Within DFT (r2SCAN), Ni₂YP₂ (P4/nmm) is found to have a per-atom electron population of the occupied Y(4d) states of 2.3, a per-atom electron population of the occupied Ni(3d) states of 8.9, a barycentre of the filled part of the Ni 3d band referenced to the Fermi energy of -2.67 eV, a per-atom electron population of the occupied P(3p) states of 3.7 and a barycentre of the filled part of the P 3p band referenced to the Fermi energy of -4.90 eV. Within DFT (r2SCAN), Sn₄PtPd₃Sr₂ (P4̄m2) is found to have a per-atom electron population of the occupied Sn(5p) states of 2.9 and a barycentre of the filled part of the Sn 5p band referenced to the Fermi energy of -2.90 eV. Within DFT (r2SCAN), NiS (P6₃/m) is found to have a per-atom electron population of the occupied Ni(3d) states of 8.7, a barycentre of the filled part of the Ni 3d band referenced to the Fermi energy of -2.41 eV, a per-atom electron population of the occupied S(3p) states of 4.6 and a barycentre of the filled part of the S 3p band referenced to the Fermi energy of -4.71 eV. Ca5Sn2P6 (Pbam) was studied in DFT (r2SCAN), where its per-atom electron population of the occupied Sn(5s) states equals 1.2, its band center ε_5s − E_VBM of occupied Sn states equals -8.68 eV, its per-atom electron population of the occupied Sn(5p) states equals 2.4, its per-atom electron population of the occupied P(3p) states equals 4.4 and its band center ε_3p − E_VBM of occupied P states equals -2.15 eV. La2FeRu3 (R-3m) was studied in DFT (r2SCAN), where its per-atom electron population of the occupied Ru(4d) states equals 7.3 and its barycentre of the filled part of the Ru 4d band referenced to the Fermi energy equals -1.99 eV. ordered SrCd₀.₅Zn₀.₅OSe (P3m1) was studied in DFT (r2SCAN), where its per-atom electron population of the occupied Se(4p) states equals 5.3 and its band center ε_4p − E_VBM of occupied Se states equals -2.00 eV. Within r2SCAN+rVV10, C₆H₄Cl₄GaNSTe (P1̄) is found to have a per-atom electron population of the occupied Te(5p) states of 2.9, a band center ε_5p − E_VBM of occupied Te states of -3.12 eV, a per-atom electron population of the occupied S(3p) states of 3.9, a band center ε_3p − E_VBM of occupied S states of -3.18 eV, a per-atom electron population of the occupied Cl(3p) states of 5.4 and a band center ε_3p − E_VBM of occupied Cl states of -2.15 eV. Within DFT (r2SCAN), Ga₂Zn₉Y₃ (Immm) is found to have a per-atom electron population of the occupied Y(4d) states of 2.7, a barycentre of the filled part of the Y 4d band referenced to the Fermi energy of -2.07 eV, a per-atom electron population of the occupied Zn(3d) states of 9.9, a barycentre of the filled part of the Zn 3d band referenced to the Fermi energy of -7.46 eV, a per-atom electron population of the occupied Ga(4s) states of 1.4 and a barycentre of the filled part of the Ga 4s band referenced to the Fermi energy of -6.68 eV. Within r2SCAN+rVV10, Tl2PbUSe4 (P2/m) is found to have a per-atom electron population of the occupied U(6d) states of 2.3, a per-atom electron population of the occupied U(5f) states of 2.9, a band center ε_5f − E_VBM of occupied U states of -0.78 eV, a per-atom electron population of the occupied Se(4p) states of 4.5 and a band center ε_4p − E_VBM of occupied Se states of -2.53 eV. U₂N₃ (P3̄m1) was studied in DFT (r2SCAN), where its per-atom electron population of the occupied U(6d) states equals 1.7, its barycentre of the filled part of the U 6d band referenced to the Fermi energy equals -4.16 eV, its per-atom electron population of the occupied U(5f) states equals 2.7, its barycentre of the filled part of the U 5f band referenced to the Fermi energy equals -1.57 eV, its per-atom electron population of the occupied N(2p) states equals 3.7 and its barycentre of the filled part of the N 2p band referenced to the Fermi energy equals -3.61 eV. Mg5Pd6Cu (Immm) was studied in DFT (r2SCAN), where its per-atom electron population of the occupied Pd(4d) states equals 9.6, its barycentre of the filled part of the Pd 4d band referenced to the Fermi energy equals -3.26 eV, its per-atom electron population of the occupied Cu(3d) states equals 9.8 and its barycentre of the filled part of the Cu 3d band referenced to the Fermi energy equals -2.32 eV. SnInAgBr₆ (P4₂nm) was studied in r2SCAN+rVV10, where its per-atom electron population of the occupied Ag(4d) states equals 9.9, its band center ε_4d − E_VBM of occupied Ag states equals -2.44 eV, its per-atom electron population of the occupied In(5s) states equals 0.9, its band center ε_5s − E_VBM of occupied In states equals -6.59 eV, its per-atom electron population of the occupied In(5p) states equals 1.5 and its per-atom electron population of the occupied Sn(5s) states equals 1.9. Os₃UB₂ (P6/mmm) was studied in DFT (r2SCAN), where its per-atom electron population of the occupied U(6d) states equals 2.9, its barycentre of the filled part of the U 6d band referenced to the Fermi energy equals -3.00 eV, its per-atom electron population of the occupied U(5f) states equals 2.8, its barycentre of the filled part of the U 5f band referenced to the Fermi energy equals -1.20 eV, its per-atom electron population of the occupied Os(5d) states equals 6.8 and its barycentre of the filled part of the Os 5d band referenced to the Fermi energy equals -3.29 eV. Within r2SCAN+U+rVV10, FeCl₃F₄ (P1̄) is found to have a per-atom electron population of the occupied Fe(3d) states of 5.5, a barycentre of the filled part of the Fe 3d band referenced to the Fermi energy of -5.33 eV, a per-atom electron population of the occupied Cl(3p) states of 4.6, a barycentre of the filled part of the Cl 3p band referenced to the Fermi energy of -2.95 eV, a per-atom electron population of the occupied F(2p) states of 5.7 and a barycentre of the filled part of the F 2p band referenced to the Fermi energy of -2.46 eV. Ca₃NaSbO₆ (R3̄c) was studied in DFT (r2SCAN), where its per-atom electron population of the occupied Sb(5s) states equals 0.7, its band center ε_5s − E_VBM of occupied Sb states equals -7.06 eV, its per-atom electron population of the occupied Sb(5p) states equals 1.1, its band center ε_5p − E_VBM of occupied Sb states equals -3.86 eV, its per-atom electron population of the occupied O(2p) states equals 5.3 and its band center ε_2p − E_VBM of occupied O states equals -1.58 eV. Zn₄KSb₃O₁₂ (R3) was studied in DFT (r2SCAN), where its per-atom electron population of the occupied K(3p) states equals 6.0, its band center ε_3p − E_VBM of occupied K states equals -11.16 eV, its per-atom electron population of the occupied Zn(3d) states equals 9.9, its band center ε_3d − E_VBM of occupied Zn states equals -3.89 eV, its per-atom electron population of the occupied Sb(5s) states equals 0.7 and its band center ε_5s − E_VBM of occupied Sb states equals -8.01 eV.